First-principles data

Crystal; System; Functional; Mn Hirshfeld charge [e]; Hirshfeld charge of the ethyl ligand [e]; Least positive Hirshfeld partial charge among the CO ligands [e]; Maximum Hirshfeld ligand charge q_max(CO) [e]; Unpaired spin population on manganese from Hirshfeld analysis; Hirshfeld spin population on the ethyl ligand
gaseous MnEt(CO)4⁺; doublet, cation of: tetracarbonyl(ethyl)manganese; ωB97X-D3(BJ); 0.10; 0.21; 0.16; 0.20; 0.96; -0.02